Calculated properties

| crystal | space group | system | method | result |
|---|---|---|---|---|
| VTiI6 | P-31m, No. 162 | - | HSE06 | calculated energy band gap 1.29 eV |
| ZnMgO2 | P3m1, No. 156 | substitutional silver on the magnesium site (AgMg) | r2SCAN, against HSE06's band edges | donor level below the CBM 2.74 eV; acceptor transition level relative to the valence band maximum 1.64 eV; ionization energy of the deepest defect level, measured from the nearer band edge 1.64 eV |